First-principles data

Q: What does DFT-PBEsol give for Sn4Pd5Mg4 (space group P-43m)?
A: The E_f is -0.59 eV/atom.

Task: estimate the DFT-r2SCAN result for YGeSbTe4 (space group Cm).
Answer: E_f -0.64 eV/atom

When Fe3O4 (cubic, Fd-3m) is measured, the formation enthalpy is -1117 kJ/mol (293 K).
Task: estimate the r²SCAN+U result for Fe3O4 (space group P4_1).
Answer: E_f -1.66 eV/atom

Task: estimate the DFT-r2SCAN result for ScCuOSe (space group P4/nmm).
Answer: E_f -2.02 eV/atom

Task: estimate the DFT-r2SCAN result for monoclinic VLaO4.
Answer: E_f -3.29 eV/atom

Q: What does DFT-r2SCAN give for Li3PtGaGe (space group P3m1)?
A: The E_f is -0.55 eV/atom.

Q: What does r²SCAN+rVV10 give for AuAgSiSe3 (space group Cc)?
A: The E_f is -0.22 eV/atom.

Task: estimate the DFT-r2SCAN result for La2HfTiO4N2 (space group Pc).
Answer: E_f -3.04 eV/atom

Task: estimate the r²SCAN+rVV10 result for Au6Pd4Po4Te7 (space group C2/m).
Answer: E_f -0.10 eV/atom

Task: estimate the r²SCAN+rVV10 result for ZnMgK2H2F4 (space group I4/mmm).
Answer: E_f -2.28 eV/atom

Task: estimate the r²SCAN+U result for CuFe2PtO4 (space group R-3m).
Answer: E_f -1.20 eV/atom

Task: estimate the DFT-r2SCAN result for BiTaTeO6 (space group Pna21).
Answer: E_f -1.97 eV/atom

Task: estimate the r²SCAN+U result for Mn5Co3O16 (space group Cm).
Answer: E_f -1.43 eV/atom

Q: What does DFT-r2SCAN give for W18TiO38 (space group C2/m)?
A: The E_f is -2.11 eV/atom.

Task: estimate the DFT-r2SCAN result for β1-NiZn (space group P4/mmm).
Answer: E_f -0.25 eV/atom

Q: What does r²SCAN+rVV10 give for CsBa2I5 (space group P21/c)?
A: The E_f is -2.04 eV/atom.

Q: What does DFT-r2SCAN give for Cr3V5Ta4 (space group P-6m2)?
A: The E_f is -0.08 eV/atom.

Q: What does DFT-r2SCAN give for NbHfBaKO6 (space group F-43m)?
A: The E_f is -3.22 eV/atom.

Task: estimate the DFT-HSE06 result for Sn2CuIrHf2 (space group I-42d).
Answer: E_f -0.68 eV/atom

Task: estimate the r²SCAN+D4 result for Nb3SI7 (space group C2/m).
Answer: E_f -0.78 eV/atom

Q: What does r²SCAN+U give for FeF4 (space group C2/c)?
A: The E_f is -2.08 eV/atom.

Task: estimate the DFT-r2SCAN result for CoNaGeO4 (space group P2_1/m).
Answer: E_f -1.75 eV/atom

As measured, ZnSnAs2 (I-42d) has a formation enthalpy of -58.6 kJ/mol.
Q: What does r²SCAN+rVV10 give for ZnSnAs2 (space group P-42c)?
A: The E_f is -0.25 eV/atom.

Q: What does DFT-HSE06 give for LiTl2CrF6 (space group Fm-3m)?
A: The E_f is -2.58 eV/atom.

Q: What does DFT-r2SCAN give for SnTi4PbBa2O12 (space group Pmm2)?
A: The E_f is -2.94 eV/atom.

Q: What does DFT-r2SCAN give for Al2Ga3ZnAs6 (space group P-4m2)?
A: The E_f is -0.43 eV/atom.

Q: What does DFT-r2SCAN give for Ti5InN4 (space group P-3m1)?
A: The E_f is -1.61 eV/atom.

Experiment gives Al2O3 (phase not stated) a formation enthalpy of -1674.7 kJ/mol (298 K).
Q: What does DFT-HSE06 give for Al2O3 (space group Pnma)?
A: The E_f is -3.13 eV/atom.

Q: What does DFT-r2SCAN give for PdTb2BaO5 (space group Pnma)?
A: The E_f is -2.95 eV/atom.

In the lab, TaSi2 (P6422) shows a formation enthalpy of -27.9 kcal/mol, or -0.403 eV/atom (298 K).
Task: estimate the DFT-r2SCAN result for C40 TaSi2.
Answer: E_f -0.46 eV/atom

Task: estimate the DFT-r2SCAN result for tetragonal perovskite TiSnO3 (space group P4mm).
Answer: E_f -2.46 eV/atom

Experimentally, ThSi2 (P6/mmm) has a formation enthalpy of -174.1 kJ/mol, or -0.6015 eV/atom (hexagonal, 298 K).
Q: What does DFT-r2SCAN give for ThSi2 (space group P6/mmm)?
A: The E_f is -0.62 eV/atom.